Compound & Space group & Case & Theory & Remark & Isotropic ²⁷Al hyperfine coupling a [MHz] & Axial ²⁷Al hyperfine coupling b (A∥ = a + 2b) [MHz] \\
\hline
α-alumina & R-3c & O$_{\mathrm{i}}$-H$_{\mathrm{i}}$, charge 0, spin 1/2, about C1 symmetry, nucleus: Al with 6 O at 1.84 to 2.06 Å, 1.89 Å from the atom with the most spin & r2SCAN on HSE06 geometries & this charge is never the stable one; the isotropic part lacks core polarization & -13.1 & 0.73 \\
AlN (aluminum nitride) & - & point defect Ge$_{\mathrm{N}}$, charge +1, spin 1, about Cs symmetry, nucleus: Al with 4 N at 1.86 to 1.93 Å, 4.71 Å from the atom with the most spin, mean of 2 alike & DD-PBE0 on HSE06 geometries & the isotropic part lacks core polarization & 5.88 & 0.98 \\
alpha-quartz silica & - & Ge$_{\mathrm{Si}}$-Al$_{\mathrm{Si}}$, charge 0, spin 1/2, about C1 symmetry, nucleus: Al with 4 O at 1.69 to 1.84 Å, part of the defect, 1.84 Å from the atom with the most spin & PBEsol on HSE06 geometries & HSE06, which gave the structure, may spread the hole too far; the isotropic part lacks core polarization & -23.2 & 0.30 \\